Within r2SCAN, an extra In atom in amorphous Al3O3N (charge +2, Fermi level at mid-gap, mean over cells' lowest sites) (remark: not checked against measurements; a learned potential made the glass) is found to have a solution energy with bulk indium as the reference state of 2.26 eV and an E_sol (ref. free In atom) of -0.14 eV.

Within r2SCAN, Sn on Si's site in WSi2 (I4/mmm) (rich limits set by the pure elements or spontaneous vacancies, ignoring other compounds) (remark: not checked against measurements; may not be converged with the cell's size) is found to have a dissolution energy of Sn from bulk Sn (W-rich) of 1.82 eV and a dissolution energy of Sn from bulk Sn (Si-rich) of 2.29 eV.

Within optB86b-vdW on r2SCAN geometries, a Mo dopant on a Nb site (MoNb) in niobium carbide (Fm-3m, cubic) (chemical potentials bounded by the elemental phases or spontaneous vacancy formation, competing compounds not considered) (remark: not checked against measurements) is found to have a dissolution energy of Mo from bulk Mo (Nb-rich) of 0.30 eV and a dissolution energy of Mo from bulk Mo (C-rich) of 0.18 eV.

One CH4 molecule in organosilicate glass (SiCOH) in porous form (methyl:Si = 2:3, cell formula Si27C18O45H54) (at one cell's lowest site, centred 2.9 Å from the nearest atom of the undisturbed glass, closest contacts H to H 2.53 Å and H to H 2.57 Å) was studied in r2SCAN+rVV10 (remark: not checked against measurements; the glass is a bond-switching model), where its ΔE_sol (free gas → dissolved state, negative if exothermic) equals -0.27 eV and its ZPE term in the dissolution energy equals 0.04 eV.

Within r2SCAN+rVV10 on rescaled r2SCAN geometries, an interstitial Cl atom (Cl_i) in nickel monoaluminide (Pm-3m, cubic) (lowest-energy site, Cl coordinated by 2 Ni and 2 Al, Cl from HCl with H2 as by-product) (remark: not checked against measurements; the small cell strains the interstitial, raising its energy) is found to have an E_sol (no ZPE) of 6.60 eV and a ΔE_sol (with r2SCAN ZPE correction) of 6.61 eV.

One CO2 molecule in SiO2 glass of ordinary density modelled by the bond-switching method (energetically preferred site in one glass model, centered 2.97 Å from the nearest atom of the unperturbed network, closest approach C–O at 2.98 Å) was studied in PBE0-D3(BJ) on r2SCAN+rVV10 geometries (remark: not checked against measurements; the glass is a bond-switching model), where its ΔE_sol (free gas → dissolved state, negative if exothermic) equals -0.46 eV.

One H2 molecule in a-SiC:H (42 at.% H, Si40C44H60) (site of lowest insertion energy in one supercell, nearest atom of the unperturbed glass 2.3 Å from its center, tightest contact H–H 2.07 Å) was studied in r2SCAN on r2SCAN+rVV10 geometries (remark: not checked against measurements; the glass is a bond-switching model), where its ΔE_sol (free gas → dissolved state, negative if exothermic) equals 0.00 eV.

an interstitial In in 42% H a-SiC:H (charge +1, Fermi level at the gap centre, ⟨lowest-energy site⟩ averaged over the simulation cells) was studied in r2SCAN (remark: not checked against measurements; the glass is a bond-switching model), where its solution energy with bulk indium as the reference state equals 2.04 eV and its E_sol (ref. free In atom) equals -0.36 eV.

an extra Cs atom in hydrogenated amorphous silicon nitride (SiN:H) with 20% H (charge +1, Fermi level at mid-gap, mean over cells' lowest sites) was studied in PBEsol on r2SCAN geometries (remark: not checked against measurements; the glass is a bond-switching model; the glass settled further in some cells; the guest binds to a flaw of the glass in some cells), where its solution energy with bulk cesium as the reference state equals -0.80 eV and its E_sol (ref. free Cs atom) equals -1.57 eV.

Ru on C's site in Ta2C (P-3m1) (rich limits set by the pure elements or spontaneous vacancies, ignoring other compounds) was studied in PBEsol on r2SCAN geometries (remark: not checked against measurements), where its dissolution energy of Ru from bulk Ru (Ta-rich) equals 5.06 eV and its dissolution energy of Ru from bulk Ru (C-rich) equals 7.06 eV.

An interstitial N atom (N_i) in copper (Fm-3m, cubic) (lowest-energy site, N coordinated by 6 Cu, relative to gas-phase N2) was studied in RPBE on rescaled r2SCAN geometries (remark: the same calculation in r2SCAN missed its lab check on heats of solution), where its E_sol (no ZPE) equals 2.36 eV and its ΔE_sol (with r2SCAN ZPE correction) equals 2.38 eV.

One triplet O2 molecule in fluorosilicate glass (SiOF) with 7% F (modelled as Si36F8O68) (at one cell's lowest site, centred 3.02 Å from the nearest atom of the undisturbed glass, closest contact O to F 2.91 Å) was studied in rev-vdW-DF2 on r2SCAN+rVV10 geometries (remark: not checked against measurements; the glass is a bond-switching model; the search can miss sites where the gas takes an electron or reacts), where its ΔE_sol (free gas → dissolved state, negative if exothermic) equals -0.27 eV.

Within DD-PBE0 on r2SCAN geometries, borosilicate glass with 4 B per 15 Si and one extra Cu atom (charge +1, Fermi level at the gap centre, ⟨lowest-energy site⟩ averaged over the simulation cells) (remark: not checked against measurements; the glass is a bond-switching model) is found to have an E_sol (ref. free Cu atom) of -2.11 eV.

Within RPBE on rescaled r2SCAN geometries, an interstitial C atom (C_i) in vanadium (Im-3m, cubic) (ground-state site, C–V coordination number 6, carbon uptake from CH4 with H2 evolution) (remark: the same calculation in r2SCAN missed its lab check on heats of solution; run without spin, though r2SCAN would give the crystal moments) is found to have an E_sol (no ZPE) of 0.42 eV and a ΔE_sol (with r2SCAN ZPE correction) of -0.11 eV.

A Co dopant on a Mo site (CoMo) in dimolybdenum carbide (Pbcn, orthorhombic) (chemical potentials bounded by the elemental phases or spontaneous vacancy formation, competing compounds not considered) was studied in r2SCAN (remark: not checked against measurements), where its dissolution energy of Co from bulk Co (Mo-rich) equals 1.25 eV and its dissolution energy of Co from bulk Co (C-rich) equals 0.99 eV.

Within PBE0-D3(BJ) on r2SCAN+rVV10 geometries, one Ar atom in amorphous phase of Si4O5N2 (energetically preferred site in one glass model, centered 2.85 Å from the nearest atom of the unperturbed network, closest approach Ar–O at 2.94 Å) (remark: not checked against measurements; a learned potential made the glass) is found to have a ΔE_sol (free gas → dissolved state, negative if exothermic) of -0.04 eV.

interstitially incorporated Ru in amorphous HfAl2O5 (charge +3, Fermi level at the gap centre, ⟨lowest-energy site⟩ averaged over the simulation cells) was studied in HSE06 on r2SCAN geometries (remark: not checked against measurements; a learned potential made the glass; the glass settled further in some cells), where its E_sol (ref. free Ru atom) equals -2.73 eV.

Within HSE06 on r2SCAN geometries, an interstitial Tl solute atom in organically modified silicate glass (SiCOH) with two methyl groups to every three Si (charge state q = 0, lowest-energy site per supercell, averaged over supercells) (remark: not checked against measurements; the glass is a bond-switching model) is found to have an E_sol (ref. free Tl atom) of -0.01 eV.

Cu on C's site in HfC (Fm-3m) (rich limits set by the pure elements or spontaneous vacancies, ignoring other compounds) was studied in PBEsol on r2SCAN geometries (remark: not checked against measurements), where its dissolution energy of Cu from bulk Cu (Hf-rich) equals 2.11 eV and its dissolution energy of Cu from bulk Cu (C-rich) equals 3.33 eV.

Within RPBE on rescaled r2SCAN geometries, one Cl atom captured by the N monovacancy in titanium nitride (Fm-3m, cubic) (Cl coordination: 6 Ti + 12 N, incl. E_f of the N vacancy, μ_Cl from Cl2(g), μ_N from elemental N) (remark: not checked against measurements) is found to have an E_sol (no ZPE) of 4.06 eV and a ΔE_sol (with r2SCAN ZPE correction) of 4.11 eV.

Within rev-vdW-DF2 on r2SCAN+rVV10 geometries, one CH4 molecule in organosilica glass (SiCOH) with equimolar CH3 and Si (model composition Si22C22O33H66) (site of lowest insertion energy in one supercell, nearest atom of the unperturbed glass 2.48 Å from its center, tightest contact H–H 2.23 Å) (remark: not checked against measurements; the glass is a bond-switching model) is found to have a ΔE_sol (free gas → dissolved state, negative if exothermic) of -0.18 eV.

Within DD-PBE0 on r2SCAN geometries, interstitially incorporated Ru in amorphous MgSiO3 (charge -1, Fermi level at the gap centre, ⟨lowest-energy site⟩ averaged over the simulation cells) (remark: not checked against measurements; a learned potential made the glass) is found to have an E_sol (ref. free Ru atom) of 0.38 eV.

W on Nb's site in Nb4N3 (I4/mmm) (the lowest of the inequivalent sites) was studied in optB86b-vdW on r2SCAN geometries (remark: not checked against measurements), where its heat of solution of tungsten (references: bulk W and bulk Nb) equals 1.33 eV.

One Ne atom in amorphous phase of Nb2O5 (energetically preferred site in one glass model, centered 2.89 Å from the nearest atom of the unperturbed network, closest approach Ne–O at 2.91 Å) was studied in r2SCAN+rVV10 (remark: not checked against measurements; a learned potential made the glass), where its ΔE_sol (free gas → dissolved state, negative if exothermic) equals -0.16 eV and its ZPE term in the dissolution energy equals 0.01 eV.

Within PBEsol on r2SCAN geometries, interstitially incorporated Cu in amorphous Ge2As3Se5 (charge +1, Fermi level at the gap centre, ⟨lowest-energy site⟩ averaged over the simulation cells) (remark: not checked against measurements; a learned potential made the glass; the guest binds to a flaw of the glass in some cells) is found to have a solution energy with bulk copper as the reference state of 0.07 eV and an E_sol (ref. free Cu atom) of -4.01 eV.

C trapped at a vacancy of Si in TiSi (Pnma) (C next to 7 Ti and 2 Si, including the vacancy's formation, C taken from diamond, removed Si referred to the pure element) was studied in r2SCAN+rVV10 on rescaled r2SCAN geometries (remark: not checked against measurements), where its E_sol (no ZPE) equals 2.05 eV.

One F atom captured by the Al monovacancy in titanium trialuminide (I4/mmm, tetragonal) (lowest-energy Al site, F coordinated by 2 Ti and 2 Al, vacancy formation energy included, F referenced to F2 gas and Al to the pure element) was studied in r2SCAN (remark: not checked against measurements), where its E_sol (no ZPE) equals -0.68 eV and its heat of solution with zero-point correction equals -0.67 eV.

Mo on W's site in W2C (P-31m) was studied in RPBE on r2SCAN geometries (remark: not checked against measurements), where its heat of solution of molybdenum (references: bulk Mo and bulk W) equals -0.23 eV.

One Kr atom in amorphous AlN (at one cell's lowest site, centred 1.98 Å from the nearest atom of the undisturbed glass, closest contact Kr to N 2.63 Å) was studied in PBE0-D3(BJ) on r2SCAN+rVV10 geometries (remark: not checked against measurements; a learned potential made the glass; bonds of the glass change), where its ΔE_sol (free gas → dissolved state, negative if exothermic) equals 2.83 eV.

One CO2 molecule in BPSG (Si28B6P4O75 model, Si:B:P = 14:3:2) (energetically preferred site in one glass model, centered 2.71 Å from the nearest atom of the unperturbed network, closest approach C–O at 2.77 Å) was studied in r2SCAN on r2SCAN+rVV10 geometries (remark: not checked against measurements; the glass is a bond-switching model), where its ΔE_sol (free gas → dissolved state, negative if exothermic) equals -0.18 eV.

One CH4 molecule in amorphous Si40O40N18C10H14 cell representing SiOCN with 11 at.% H (site of lowest insertion energy in one supercell, nearest atom of the unperturbed glass 2.76 Å from its center, tightest contact H–H 2.24 Å) was studied in rev-vdW-DF2 on r2SCAN+rVV10 geometries (remark: not checked against measurements; the glass is a bond-switching model), where its ΔE_sol (free gas → dissolved state, negative if exothermic) equals -0.39 eV.

Within PBEsol on r2SCAN geometries, interstitially incorporated Cu in amorphous Sc2O3 (charge state q = 0, lowest-energy site per supercell, averaged over supercells) (remark: not checked against measurements; a learned potential made the glass; charge or spin leaves the guest in some cells) is found to have a solution energy with bulk copper as the reference state of 2.35 eV and an E_sol (ref. free Cu atom) of -1.72 eV.